DFT results

crystal	symmetry	system	theory	work function [eV]	experiment
Ta2NbGe3Si3	C2	(001) surface, 20.1 Å film	LDA	4.6	-
NbC	-	(001) film, about 9 Å thick	PBEsol	3.6	-
(112̄0) SnPb₃C₂Ge₂ surface	P3m1, trigonal	10.3 Å film	r2SCAN	4.4	-
(0001) hcp silver surface	P6₃/mmc, hexagonal	4.7 Å film	PBE	4.5	Ag (Fm-3m): work function 4.6 eV (electrode layer, UPS)